Calculated properties

Crystal, Symmetry, System, Method, Remark, Density of states within about 0.4 eV of the Fermi level [states/eV per atom], Net spin moment of the cell [μB], Largest spin moment on one atom [μB]
MoIr3, P63/mmc, "Co substituting for Mo, 16.7% Co", optB88-vdW, "doubtful: the run may have ended in a false, metastable or unconverged electronic or spin state", 0.800, 0.001, 0.002